First-principles data

crystal; system; method; remark; quadrupole coupling C_Q of ¹⁷O [MHz]; field-gradient asymmetry η
a-InGaZnO4; "O atom (bonded to 1 In, 2 Ga and 1 Zn; 3.98 Å from the defect) at interstitial H (charge -1; as a hydroxyl; nearest metals Ga at 2.4 Å, In at 2.6 Å, Ga at 2.7 Å, Zn at 2.8 Å and In at 3.3 Å)"; r2SCAN; "such values missed their lab check; a learned potential made the glass; it may ionize in a larger cell; metals trap two of the electrons, and in HSE06 such forms are almost never as stable as charge +1"; -4.37; 0.86